Rb2ZrBr6, slab cut parallel to the (111) plane, ≈12-Å-thick layer with the outermost Rb substituted by Tl, indices in the ordered crystal's lattice basis | PBEsol+SOC | IP: 6.7 eV
ordered Hf0.8Ti0.2S0.2Se1.8 (Cm), two-dimensional (2D) nanosheet, 1 monolayer | HSE06+D3 | IP: 6.0 eV
(101)-oriented LaAuO surface (P4/nmm), 10.6-Å-thick slab | HSE12s | IP: 4.1 eV
(11-20)-oriented BaIrSbO6 surface (P312), 8.0-Å-thick slab | GAM | IP: 5.4 eV
Fr2SnI4, slab cut parallel to the (100) plane, ≈9-Å-thick layer with the outermost I substituted by Cl, indices in the ordered crystal's lattice basis | DFT-PBEsol | IP: 4.5 eV
BiSeI (P21/m), two-dimensional (2D) nanosheet, number of layers: 2 | PBEsol+D3(BJ) | IP: 6.0 eV; vs lab value: BiSeI (Pnma): ionisation energy 6.3 eV (approximate; BiOI contamination observed on sample surface)
SrCo4Ge6, (001) film, about 8 Å thick (on the ordered crystal's own axes) | vdW-DF-C09 | IP: 4.2 eV
(010)-oriented HfVO4 surface (P21/c), 7.7-Å-thick slab | DFT-PBEsol (remark: doubtful) | IP: 5.2 eV
(100)-oriented LiNbWO6 surface (P-421m), 4.7-Å-thick slab | DFT-PBEsol | IP: 7.8 eV
(100)-oriented ordered BeSn0.5Si0.5P2 surface (I-4), 10.5-Å-thick slab | r2SCAN+rVV10 | IP: 5.1 eV
K2CuO2, (110) film, about 11 Å thick (on the ordered crystal's own axes) | DFT-r2SCAN | IP: 3.6 eV
(100)-oriented CaTaNO2 surface (I4/mcm), 10.9-Å-thick slab | WC | IP: 4.8 eV